compound	symmetry	case	functional	remark	result
alpha-cristobalite SiO2 (101) surface carrying 4.9 × 10¹⁴ single silanols/cm²	-	band of the bend of OH bonded to Si (mixed with the Si-O stretch of OH bonded to Si; motion of the slab's own bonds; the lower in wavenumber of 2 such; 2 modes per cell) at the reacting site after the step La-O-H* + HfCl4 → La-O-HfCl3* + HCl (earlier: LaCp3 binds at O-H and loses Cp as CpH, then H2O replaces the grafted group's Cp with OH, releasing CpH (twice)), A_cell = 1.6 nm²	r2SCAN+rVV10	the product may have lower forms; less sure, as it couples to atoms that were held	share of the named motion in the band 37 %
ScAl	No. 221	Si_{Al} center, chemical-potential range limited by precipitation of the pure elements or by vacancies forming spontaneously, without other compounds as competing phases	optB86b-vdW on r2SCAN geometries	not checked against measurements	solution energy (Sc-rich, Si from bulk Si) -0.98 eV; solution energy (Al-rich, Si from bulk Si) -0.02 eV
amorphous phase of In-Ga-Zn-O with 3:2:1 cation stoichiometry	-	Zn atom (neighbours O at 1.94, 2.00 and 2.09 Å; H at 1.53 Å; nearest metal Ga at 3.02 Å; 1.53 Å from the defect) at an O vacancy holding two H (charge 0; as two H on metals; the missing O was bonded to 1 In, 1 Ga and 1 Zn; nearest metals Ga at 1.8 Å, Zn at 1.9 Å, In at 2.2 Å, Ga at 3.2 Å and Ga at 3.5 Å)	r2SCAN meta-GGA	not checked against measurements; a learned potential made the glass; with the core hole its sign may differ	initial-state Zn 1s binding-energy shift (relative to its element's mean in the defect-free film) 0.66 eV; initial-state Zn 1s binding-energy shift (relative to the same atom without the defect) 0.34 eV
fluorine-on-oxygen substitutional defect in InGaZnO4 (amorphous, 270 K/ps cooling)	-	n-type limit (EF at the CBM), chemical potentials set by ½F2 and ½O2, original first shell of the O site: Ga at 1.80 Å, In at 2.16 and 2.17 Å	HSE06 (relaxed in HSE06)	a learned potential made the glass; not checked against measurements; one site in one model; includes a lasting rearrangement of the glass	formation energy (charge +1) -0.75 eV
CH3CH2O adsorbed on Ir(111) precovered with hexafluoroacetylacetonate at 1.9 per nm²	-	1.61 nm² cell, hfac: hexafluoroacetylacetonate	optB88-vdW//rev-vdW-DF2	the same calculation in rev-vdW-DF2 missed its lab check on clean surfaces; the clean surface's cell may differ in width	change in adsorption energy from the clean surface (positive if weaker) 0.02 eV
oxygen interstitial near the interface between orthorhombic Hf0.5Zr0.5O2(100) and amorphous SiO2	-	in a-SiO2, 0.5 Å from interface 2, nearest neighbours 1 O + 1 Zr (q = 0) and 1 Hf + 1 Si + 1 Zr (q = -2)	r2SCAN meta-GGA	one site in one model; shallow levels aren't counted; the defect moves or rebonds away from this site	stable charge with the Fermi level at the VBM of orthorhombic Hf0.5Zr0.5O2 0.00 e; stable charge with the Fermi level at the CBM of orthorhombic Hf0.5Zr0.5O2 -2 e
As2Se3 in the amorphous state	-	one HF molecule, diffusion bottleneck in a single cell, its center 2.19 Å from the closest atom of the guest-free glass, closest contact d(H–Se) = 2.60 Å	r2SCAN on r2SCAN+rVV10 geometries	not checked against measurements; a learned potential made the glass; the gas only turns or shifts at the saddle; a lower path may be missing	barrier to permeation (highest point of the easiest path through the glass, relative to the free gas) 0.18 eV; barrier to diffusion (highest point of the easiest path through the glass, relative to the lowest site) 0.58 eV
Co(CH2CHCH2)(CO)3* dissociation to Co(CH2CHCH)(CO)3* and H* on the Co/Si-terminated CoSi(100) surface at a preadsorbed CO coverage of 3.8 nm⁻²	-	lateral cell area: 1.56 nm²	rev-vdW-DF2	this method puts whole depositions too far uphill	reaction energy (each species adsorbed separately) -0.13 eV
Mg3CdTe4	No. 215	C_{Mg} center, alloy with an ordered atomic arrangement	DD-RSH-CAM	-	distance from the C atom to its nearest neighbour, Mg (charge -2) 2.18 Å; displacement of the C atom from the lattice site (charge -2) 2.14 Å; distance from the C atom to its nearest neighbour, Mg (charge -3) 2.05 Å; displacement of the C atom from the lattice site (charge -3) 2.74 Å
Sb_4 cluster on the clean Ta-terminated θ-TaN(0001) surface	-	lowest-lying isomer found, unreacted with the support	RPBE	the same calculation in r2SCAN+rVV10 missed its lab check; a much lower form may have been missed; a larger cell may hold a lower, longer shape; the heaped form may be barely stable, or a saddle	binding energy per atom against isolated adatoms (positive if bound) -0.17 eV; energy to detach one atom as an isolated adatom -0.21 eV; binding energy per atom against free atoms (positive if bound) 4.22 eV
4H-silicon carbide	-	(C_{i} + P_{C}) complex, cubic-like C lattice site (k), N↑ − N↓ = 1 at charge +2 and 0 at charge +1 (moments in μB), local-minimum but not lowest-energy structure at charge +1	DD-r2SCAN	the pair isn't bound at some charges; such values missed their lab check	vertical emission energy if radiative (electron capture at charge +2) 1.64 eV; vertical photoionization energy (electron release from charge +1) 2.72 eV; vertical emission energy if radiative (hole capture at charge +1) 0.78 eV; vertical photoionization energy (hole release from charge +2) 1.86 eV
V_Ga near the HfO2/GaN(0001) interface	-	0.9 Å into GaN from interface 1, Ga-face GaN (0001) / HfO2, mixed 3 N, 1 O coordination	HISS	one site in one model; the same calculation in HSE06 missed its lab check	effective correlation energy U (charge -2) 0.43 eV